compound, symmetry, system, method, remark, average volume per atom [Å3/atom]
triclinic ordered Ta0.5Nb0.5P2, P1, -, hybrid DFT (HSE06), -, 16
GaAlNP, P3m1, -2.25% uniaxial strain along [11-20], rSCAN, -, 15
cubic ZrIrCuAl, F-43m, -, HSE12s, -, 15
Sn2Ge2S3Se, Cm, -, DFT (r2SCAN), doubtful: it relaxed to a cell whose proportions differ from the given one's by over 8%, 24
tetragonal ZrIr2In, I4/mmm, -, DFT (LDA), -, 17
tetragonal ordered Mo0.5W2.5Co, P-4m2, -, DFT (r2SCAN), -, 15
In4Sn4BiSb3, P-43m, -, DFT (r2SCAN), -, 33
rhombohedral CaIn2TiO6, R3, at 3 GPa, DFT (PBEsol), -, 12
monoclinic ordered BeZn0.5Cd0.5S2, Pm, -, optPBE-vdW, -, 18
orthorhombic Sr3SnS4, Pmm2, at 6 GPa, hybrid DFT (HSE06), -, 25
monoclinic YSc3Al4Ge4, Cm, -, r²SCAN-L, -, 18
monoclinic SnTeS4, C2/m, -, DFT (LDA), -, 22
tetragonal TaAl2, P4/mmm, -, hybrid DFT (HSE06), -, 21
LaTi2Al4, I4/mmm, -, optB88-vdW, -, 19
tetragonal Ga4GeAs2Se, I-42m, -, SevenNet-0 (machine-learned potential), -, 24
orthorhombic ordered Ba0.5Ca0.5Mo2O4, Amm2, -, r²SCAN+SOC, -, 12